formula  space group  method  result
Sc₃Cu₃Bi₄  #220  r²SCAN  electron occupation of the 6p subshell per bismuth atom 3.9; mean energy of the filled bismuth 6p states measured from the valence band edge -2.99 eV
M'-yttrium tantalate  -  r²SCAN  electron occupation of the 4d subshell per yttrium atom 1.1; mean energy of the filled yttrium 4d states measured from the valence band edge -2.77 eV; electron occupation of the 5d subshell per tantalum atom 2.3; mean energy of the filled tantalum 5d states measured from the valence band edge -3.48 eV; electron occupation of the 2p subshell per oxygen atom 4.9; mean energy of the filled oxygen 2p states measured from the valence band edge -2.13 eV
GdCo₂CmO₆  #26  r2SCAN+U  electron occupation of the 5d subshell per gadolinium atom 1.2; mean energy of the filled gadolinium 5d states measured from the valence band edge -3.52 eV; electron occupation of the 4f subshell per gadolinium atom 7.1; mean energy of the filled gadolinium 4f states measured from the valence band edge -2.91 eV; electron occupation of the 3d subshell per cobalt atom 7.1; mean energy of the filled cobalt 3d states measured from the valence band edge -3.10 eV
Ni3Ru2Pt4  C2/m  r²SCAN  electron occupation of the 3d subshell per nickel atom 8.8; Ni 3d-band center vs. E_F (occupied states) -1.90 eV; electron occupation of the 4d subshell per ruthenium atom 7.2; Ru 4d-band center vs. E_F (occupied states) -2.91 eV; electron occupation of the 5d subshell per platinum atom 8.9; Pt 5d-band center vs. E_F (occupied states) -4.04 eV
Sb₅(PO₄)₆  #1  r²SCAN  electron occupation of the 2p subshell per oxygen atom 5.0; mean energy of the filled oxygen 2p states measured from the valence band edge -4.61 eV
GdNbO4  C2/c  r²SCAN  electron occupation of the 2p subshell per oxygen atom 4.8; mean energy of the filled oxygen 2p states measured from the valence band edge -2.08 eV
Fr₂GeS₄  #12  r2SCAN+rVV10  electron occupation of the 4s subshell per germanium atom 1.2; mean energy of the filled germanium 4s states measured from the valence band edge -9.79 eV; electron occupation of the 4p subshell per germanium atom 2.2; electron occupation of the 3p subshell per sulfur atom 4.7; mean energy of the filled sulfur 3p states measured from the valence band edge -2.07 eV
ScIr₂Zn  #123  r²SCAN  electron occupation of the 3d subshell per scandium atom 1.9; Sc 3d-band center vs. E_F (occupied states) -2.48 eV; electron occupation of the 5d subshell per iridium atom 8.2; Ir 5d-band center vs. E_F (occupied states) -2.45 eV; electron occupation of the 3d subshell per zinc atom 10; Zn 3d-band center vs. E_F (occupied states) -6.93 eV
sarcopside ferrous phosphate  #14  r2SCAN+U  electron occupation of the 3d subshell per iron atom 6.2; mean energy of the filled iron 3d states measured from the valence band edge -3.28 eV; electron occupation of the 3p subshell per phosphorus atom 1.0; mean energy of the filled phosphorus 3p states measured from the valence band edge -6.90 eV; electron occupation of the 2p subshell per oxygen atom 5.1; mean energy of the filled oxygen 2p states measured from the valence band edge -4.71 eV
Mn₂GaCrO₆  #1  r2SCAN+U  electron occupation of the 3d subshell per manganese atom 4.9; mean energy of the filled manganese 3d states measured from the valence band edge -3.91 eV; electron occupation of the 4s subshell per gallium atom 0.5; mean energy of the filled gallium 4s states measured from the valence band edge -7.09 eV; electron occupation of the 4p subshell per gallium atom 0.7; mean energy of the filled gallium 4p states measured from the valence band edge -5.28 eV
HfTi₂PdN  #123  r²SCAN  electron occupation of the 2p subshell per nitrogen atom 4.1; N 2p-band center vs. E_F (occupied states) -5.53 eV
BaAuGaGe₂  #119  r²SCAN  electron occupation of the 5p subshell per barium atom 6.0; Ba 5p-band center vs. E_F (occupied states) -13.75 eV; electron occupation of the 5d subshell per gold atom 9.7; Au 5d-band center vs. E_F (occupied states) -4.86 eV; electron occupation of the 4s subshell per gallium atom 1.3; Ga 4s-band center vs. E_F (occupied states) -6.15 eV
MnPd₇Sb₂Te₂  #139  r²SCAN  electron occupation of the 3d subshell per manganese atom 5.4; Mn 3d-band center vs. E_F (occupied states) -2.94 eV; electron occupation of the 4d subshell per palladium atom 9.3; Pd 4d-band center vs. E_F (occupied states) -3.10 eV; electron occupation of the 5s subshell per antimony atom 1.7; Sb 5s-band center vs. E_F (occupied states) -9.58 eV
Zr₂Ti₂SbAs  #107  r²SCAN  electron occupation of the 4d subshell per zirconium atom 3.2; Zr 4d-band center vs. E_F (occupied states) -2.18 eV; electron occupation of the 3d subshell per titanium atom 3.0; Ti 3d-band center vs. E_F (occupied states) -1.34 eV; electron occupation of the 5s subshell per antimony atom 1.4; Sb 5s-band center vs. E_F (occupied states) -10.57 eV
CeS2  P21/c  r²SCAN  electron occupation of the 5d subshell per cerium atom 1.8; electron occupation of the 4f subshell per cerium atom 1.2; Ce 4f-band center vs. E_F (occupied states) -0.46 eV; electron occupation of the 3p subshell per sulfur atom 4.5; S 3p-band center vs. E_F (occupied states) -3.53 eV
LaPdAl2  Cmcm  r²SCAN  electron occupation of the 5d subshell per lanthanum atom 2.1; La 5d-band center vs. E_F (occupied states) -1.90 eV; electron occupation of the 4f subshell per lanthanum atom 0.1; La 4f-band center vs. E_F (occupied states) -1.57 eV; electron occupation of the 4d subshell per palladium atom 9.3; Pd 4d-band center vs. E_F (occupied states) -3.63 eV